Simulation summary

pristine (-111) facet of m-HfO₂, Cl atom (bonded to 2 Hf of the surface) of reacted SiMe2Cl2 (split into C2H6ClSi (on Hf and O) and Cl (on Hf)), at a coverage of 0.76/nm²
functional: HSE06 ΔSCF on r2SCAN+rVV10 geometries
remark: not checked against measurements; other products may be lower
core-level Cl 2p3/2 binding-energy shift (relative to Cl bonded to Si in gaseous SiMe2Cl2): -2.24 eV

(2×1)-reconstructed Si(100) surface with one Si–OH and one Si–H per dimer, all Si–OH on the same side of the row, Cl atom (bonded to Si; one of 2 alike) of intact adsorbed SiCl2, at a coverage of 0.85/nm²
functional: PBEsol ΔSCF on r2SCAN+rVV10 geometries
remark: not checked against measurements; the surface is metastable, as it has a lower form; at best metastable, as a reacted form is lower
Cl 2p3/2 BE shift (reference: Cl attached to Si in SiCl₂ vapor): -2.89 eV

bare cubic TaN(100), distorted, Cl atom (bonded to W, and to Ta of the surface; Cl-W 2.43 Å, Cl-surface Ta 2.41 Å; one of 2 alike) of intact adsorbed WCl5, coverage 0.65 per nm²
functional: PBEsol ΔSCF on r2SCAN+rVV10 geometries
remark: not checked against measurements; the thin slab distorts; the surface is metastable, as it has a lower form; the slab is probably too thin, so it may be 0.4 eV off
ΔBE(Cl 2p3/2) vs. Cl bonded to H in HCl(g) (adsorbate-free surface work function Φ added): -4.38 eV

α-quartz-type SiO₂(10-10) with a vicinal silanol density of 7.6 per nm², Cl atom (bonded to B; accepting an H bond from O; one of 3 alike) of intact adsorbed BCl3, at a coverage of 0.76/nm²
functional: r2SCAN ΔSCF on r2SCAN+rVV10 geometries
remark: not checked against measurements
Cl 2p3/2 BE shift (reference: Cl attached to B in BCl₃ vapor): -1.88 eV
ΔBE_initial(Cl 2p3/2) vs. Cl bonded to B in BCl₃(g): -0.96 eV
final-state component ΔE_final of the Cl 2p3/2 shift from Cl bonded to B in BCl₃ gas: -0.92 eV